When Ti3SnO8 in C222 is calculated with HSE06 (remark: doubtful: it includes the strain energy of another functional's geometry), the ΔE$_{mix}$ vs. I41/amd TiO$_2$ and I41/amd SnO$_2$ is 21.33 meV atom⁻¹.
When TiSnO$_4$ in I$\bar{4}$m2 is calculated with PET-OMAD-S (machine-learned potential), the ΔE$_{mix}$ vs. I41/amd TiO$_2$ and I41/amd SnO$_2$ is 56.28 meV atom⁻¹.